DFT results

- Ga₂AsSb (space group Cm, No. 8), ε_[100] = +3%, uniaxial: DFT (r2SCAN) longest distance from Sb to its first shell of neighbours 2.680 Å, mean transverse strain -0.520 %
- Sb₂S₃ (space group P2₁/c, No. 14), (010) plane strained biaxially by -1.6%: r2SCAN+D3(BJ) longest distance from Sb to its first shell of neighbours 2.522 Å, strain normal to the (010) plane 0.962 %